Calculated properties

one Y atom on free-standing 1L 1H-MoS₂ with a 21.8°-misoriented 5-7 tilt boundary with S-S bonds; rev-vdW-DF2 on r2SCAN+rVV10 geometries (remark: the same calculation in r2SCAN+rVV10 missed its lab check); binding energy at the global-minimum site with respect to the free atom, positive if bound: 5.69 eV; saddle-point energy for permeation relative to the free atom: -4.57 eV; energy of the most strongly bound site measured from the adatom state on the pristine sheet: -3.16 eV; energy of the penetration transition state referenced to the adatom on the pristine sheet: -2.03 eV
one Li atom on free-standing monolayer InSe with one Se vacancy in the upper face; HSE06+rVV10 on r2SCAN+rVV10 geometries (remark: the same calculation in r2SCAN+rVV10 missed its lab check); binding energy at the global-minimum site with respect to the free atom, positive if bound: 2.37 eV; saddle-point energy for permeation relative to the free atom: -1.20 eV; energy of the most strongly bound site measured from the adatom state on the pristine sheet: -0.84 eV; energy of the penetration transition state referenced to the adatom on the pristine sheet: 0.33 eV
one magnesium atom on an unsupported 1T-HfS₂ monolayer with two sulfur vacancies, one on each side, at the closest possible distance; RPBE on r2SCAN+rVV10 geometries (remark: the same calculation in r2SCAN+rVV10 missed its lab check); binding energy at the global-minimum site with respect to the free atom, positive if bound: 1.08 eV; saddle-point energy for permeation relative to the free atom: 0.99 eV; energy of the most strongly bound site measured from the adatom state on the pristine sheet: -0.13 eV; energy of the penetration transition state referenced to the adatom on the pristine sheet: 1.94 eV
Ir adatom on free-standing bicrystalline graphene with a pentagon-heptagon tilt boundary, θ = 21.8°; HSE06+rVV10 on r2SCAN+rVV10 geometries (remark: the same calculation in r2SCAN+rVV10 missed its lab check); binding energy at the global-minimum site with respect to the free atom, positive if bound: 1.65 eV; saddle-point energy for permeation relative to the free atom: 2.80 eV; energy of the most strongly bound site measured from the adatom state on the pristine sheet: -0.48 eV; energy of the penetration transition state referenced to the adatom on the pristine sheet: 3.98 eV
one copper atom on an unsupported 1T-ZrS₂ monolayer with two sulfur vacancies, one on each side, at the closest possible distance; HSE06+rVV10 on r2SCAN+rVV10 geometries (remark: the same calculation in r2SCAN+rVV10 missed its lab check; the empty opening is metastable); binding energy at the global-minimum site with respect to the free atom, positive if bound: 3.26 eV; saddle-point energy for permeation relative to the free atom: -2.27 eV; energy of the most strongly bound site measured from the adatom state on the pristine sheet: -0.56 eV; energy of the penetration transition state referenced to the adatom on the pristine sheet: 0.43 eV
cubic Cu (Fm-3m, No. 225), substitutional-interstitial W-O pair (W on the Cu site), supercell of 108 sites, pair distance 4.11 Å, 1 shared host neighbour, O with 6 neighbouring Cu; r²SCAN (remark: not checked against measurements); binding energy E_b (positive values indicate an attractive interaction): 0.068 eV
K single atom + V_Se(top) in free-standing 1T-PtSe₂ monolayer; rev-vdW-DF2 on r2SCAN+rVV10 geometries (remark: the same calculation in r2SCAN+rVV10 missed its lab check); binding energy at the global-minimum site with respect to the free atom, positive if bound: 2.62 eV; energy of the most strongly bound site measured from the adatom state on the pristine sheet: -0.84 eV
cubic Mo (Im-3m, No. 229), pair of hydrogen and nitrogen interstitials, 108-site supercell, H–N distance 2.50 Å, 2 shared host neighbors, H coordinated by 4 Mo and N by 6 Mo; PBEsol on rescaled r2SCAN geometries (remark: not checked against measurements; the interaction reaches far, so further shells and periodic images may matter); binding energy E_b (positive values indicate an attractive interaction): -0.002 eV
tetragonal Al₂Cu (I4/mcm, No. 140), pair of carbon and oxygen interstitials, θ-phase supercell with 96 lattice sites, C–O distance 2.75 Å, 2 shared host neighbours, 4 Al around C and 4 around O; r²SCAN (remark: not checked against measurements; may not be converged with the k-mesh); binding energy E_b (positive values indicate an attractive interaction): -0.059 eV
one In atom on defect-free freestanding single-layer InSe; r2SCAN+rVV10 (remark: this method missed its lab check; may not be converged); binding energy at the global-minimum site with respect to the free atom, positive if bound: 1.10 eV; saddle-point energy for permeation relative to the free atom: 0.72 eV; energy relative to bulk In at its deepest site: 1.54 eV; transition-state energy of through-layer migration, bulk indium as reference: 3.37 eV
one Ta atom on free-standing pristine monolayer 1H-MoSe2; r2SCAN+rVV10 (remark: this method missed its lab check; a lower state that displaces an atom of the sheet isn't counted); binding energy at the global-minimum site with respect to the free atom, positive if bound: 4.24 eV; energy relative to bulk Ta at its deepest site: 4.07 eV
single Pt atom on freestanding pristine monolayer TiS₂ in the 1T phase; RPBE on r2SCAN+rVV10 geometries (remark: the same calculation in r2SCAN+rVV10 missed its lab check); binding energy at the global-minimum site with respect to the free atom, positive if bound: 3.65 eV; saddle-point energy for permeation relative to the free atom: -1.71 eV